Calculations on Pm-3m RuAl(100) on P4/mmm NbRu(101) with r²SCAN+rVV10 yield a work of separation W_sep of 5.69 J/m2, a minimum interfacial distance of 2.45 Å and a V_CPD of -0.239 eV. Calculations on a monoclinic zirconia (111)/tetragonal praseodymium oxyiodide (001) stack with r²SCAN+rVV10 yield a work of separation W_sep of 0.302 J/m2, a minimum interfacial distance of 3.14 Å and an interface dipole of 0.372 eV. Calculations on a bcc sodium (110)/cubic strontium fluoride (110) stack, coincidence cell 2 with r²SCAN+rVV10 (remark: this method failed a lab check: work of separation) yield a work of separation W_sep of 0.473 J/m2. With r²SCAN+rVV10, we obtain for a tetragonal tellurium dioxide (101)/rhombohedral RbSmSe2 (10-14) stack a work of separation W_sep of 0.626 J/m2, a minimum interfacial distance of 2.40 Å and an interface dipole of 0.255 eV. With r²SCAN+rVV10, we obtain for a fcc palladium (111)/monoclinic bismuth oxide (010) stack, coincidence cell 3 (remark: this method failed a lab check: work of separation) a work of separation W_sep of 1.09 J/m2. With r²SCAN+rVV10, we obtain for a rhombohedral NaInSe2 (10-14)/orthorhombic antimony selenide (101) stack a work of separation W_sep of 0.295 J/m2, a minimum interfacial distance of 3.01 Å and an interface dipole of 0.0165 eV. Calculations on a cubic sodium fluoride (100)/triclinic HZO (001) [baddeleyite (001)] stack with r²SCAN+rVV10 yield a work of separation W_sep of 0.739 J/m2, a minimum interfacial distance of 2.04 Å and an interface dipole of -2.24 eV. With r²SCAN+rVV10, we obtain for a fcc gold (100)/trirutile zinc antimonate (100) stack (remark: this method failed a lab check: work of separation) a work of separation W_sep of 0.869 J/m2. Calculations on a bcc tungsten (110)/hexagonal zirconium (0001) stack, coincidence cell 4 with r²SCAN+rVV10 yield a work of separation W_sep of 4.95 J/m2, a minimum interfacial distance of 2.79 Å and a V_CPD of 0.624 eV. Calculations on Rh(001) on La2SiO5(100) (X1 oxyorthosilicate structure) with r²SCAN+rVV10 (remark: this method failed a lab check: a work of adhesion's change between two substrates) yield a work of separation W_sep of 1.52 J/m2, a work of adhesion (lesser of the work of separation and twice the metal surface energy) of 1.52 J/m2 and a wetting angle θ of 120 °. With r²SCAN+rVV10, we obtain for a tetragonal tin (101)/hexagonal aluminum diboride (10-11) stack, coincidence cell 4 a work of separation W_sep of 1.37 J/m2, a minimum interfacial distance of 2.41 Å and a V_CPD of 0.00244 eV. With r²SCAN+rVV10, we obtain for thallium (0001)/corundum-structured alumina (0001) (remark: this method failed a lab check: a work of adhesion's change between two substrates) a work of separation W_sep of 0.620 J/m2, a work of adhesion (lesser of the work of separation and twice the metal surface energy) of 0.623 J/m2 and a wetting angle θ of 70.9 °.